Simulation summary

DFT-LDA predicts that GaAl2Sb3 in P3m1 has a calculated widest DOS gap near the Fermi level E_F of 0.435 eV and a calculated energy separation between the highest filled and lowest empty states of 0.435 eV. DFT (r2SCAN) gives ordered Zr0.5Ti0.5C in R-3m an average DOS within approximately ±0.4 eV of the Fermi level of 0.145 states/eV per atom. DFT (PBEsol) predicts that Ti on the Sc site (Ti(Sc)) in LiSc2Pt in Fm-3m (1 of 16 replaced) has a substitutional energy of 0.75 eV. GFN1-xTB (tight binding) predicts that ordered Sn0.25Si0.25Ge0.5 in Cm has a shear modulus (VRH average) of 20.79 GPa, an aggregate Young's modulus Y (VRH) of 56.52 GPa, an alloy formation enthalpy from the Fmm2 parent compounds SnSi3 and SnGe3 of -76.72 meV atom⁻¹, a Poisson's ratio from the Hill-averaged bulk and shear moduli of 0.359, a Vickers hardness (empirical model) of 3.139 GPa and a v_L (polycrystal) of 4.559 km s⁻¹. DFT (PBE) predicts that Hf2Ge3SiN8 in Pm has a mean interatomic distance between hafnium and its 4 nearest neighbouring atoms of 2.021 Å. DFT (r2SCAN) gives Mg6AlSn in P-6m2 a calculated energy gap of 0.00 eV. DFT-LDA predicts that Sn on the Al site (Sn(Al)) (5-fold site) in andalusite (Al2SiO5) (1 of 8 replaced) has a calculated widest DOS gap near the Fermi level E_F of 2.665 eV and a calculated energy separation between the highest filled and lowest empty states of 0.000 eV. Experiment gives undoped Al2SiO5 (andalusite, Pnnm) a band gap of 9.2 eV (300 K, normal-incidence specular reflectance). PET-OMat-S (machine-learned potential) predicts that Sc2InAlN4 in R-3m has a volume per atom of 11.1 Å³/atom. WC gives the (010) face of ordered Hf0.5Zr0.5O2 in Cmmm (film 10.4 angstroms in thickness) an ionization potential (IP) of 6.81 eV. HSEsol gives La5YO9 in Cm a calculated widest DOS gap near the Fermi level E_F of 5.295 eV and a calculated energy separation between the highest filled and lowest empty states of 5.295 eV. DFT (r2SCAN) gives the (100) face of ordered Hf0.5Ti0.5O2 in I-4m2 (film 5.8 angstroms in thickness) a conduction band minimum below the vacuum level of 3.93 eV. PBE+D3(BJ) predicts that Sb on the S site (Sb(S)) in CsCNS in Pnma (Sb doping level: 12.5%) has a total magnetic moment per cell of 1 Bohr magnetons and a largest atomic spin magnetic moment of 0.304 Bohr magnetons. DFT-LDA gives MgZnAl4S8 in F-43m a ΔH_f of -1.32 eV/atom. PBE0@PBE predicts that neutral antisite Sn on the Hf sublattice (Sn(Hf)) in HfSnO4 in Cmmm (calculated in a cell of 24 atoms) has a calculated widest DOS gap near the Fermi level E_F of 4.402 eV and a calculated energy separation between the highest filled and lowest empty states of 4.402 eV. PET-OMAD-S (machine-learned potential) gives ZnAuGe2 in Pmn21 (remark: doubtful: it relaxed to a cell whose proportions differ from the given one's by over 8%) a volume per atom of 17.8 Å³/atom. DFT (PBE) gives the (010) face of NbW2 in Fmmm (film 9.1 angstroms in thickness) an average nearest-neighbor distance of 2.733 Å, a geometric slab thickness excluding atomic radii of 6.899 Å and a shortest interatomic distance of 2.700 Å. PET-OMAD-S (machine-learned potential) predicts that the (311) face of face-centered cubic Au (film 13.8 angstroms in thickness) has a surface energy per unit area of 1.18 J m-2. As measured, Au (fcc, Fm-3m) has a mean surface energy of 1.4 J/m² (solid surface tension). PET-OMat-S (machine-learned potential) predicts that vanadium on the Nb site in delta′-NbN in P63/mmc (1 of 18 replaced) has a substitutional energy of 0.27 eV. DFT (PBE) predicts that the (10-11) face of T2-MgAl2C2 (film 10.5 angstroms in thickness) has a calculated energy gap of 1.58 eV. DFT (PBEsol) predicts that a (110) film of HgTe (about 7 Å thick, with Se for the outermost Te) has a calculated energy gap of 0.47 eV. RPBE predicts that the (100) surface of In2AlAs2Sb in Imm2 (6.5 Å film) (remark: doubtful: it includes the strain energy of another functional's geometry) has a surface energy per unit area of 0.38 J m-2. DFT (PBEsol) predicts that O on the N site (O(N)) (site 4 of 6) in ordered Hf0.5Ti0.5N in P3m1 (O doping level: 16.7%) has an average DOS within approximately ±0.4 eV of the Fermi level of 0.378 states/eV per atom. DFT-LDA gives the (11-20) surface of Ni2Cu in P-3m1 (5.0 Å film) (remark: doubtful: it includes the strain energy of another functional's geometry) a surface energy per unit area of 3.12 J m-2. DFT (r2SCAN) gives a 2D slab of PbSb2Te4 in R-3m (2L) an ionization potential (IP) of 4.82 eV.